DFT results

We ran rev-vdW-DF2 on substitutional Sn at a top-layer Si site of the Si-terminated ZrSi$_2$(021) surface (c < a < b setting) and found that its vertical position of Sn above the clean surface's outermost atoms is 0.46 angstrom, its Sn displacement from the ideal lattice site is 0.47 angstrom, its d$_{min}$(Sn–Si) is 2.70 angstrom, its d$_{min}$(Sn–Zr) is 3.07 angstrom, its Bader charge on Sn is -0.37 e and its maximum host-atom displacement is 0.11 angstrom.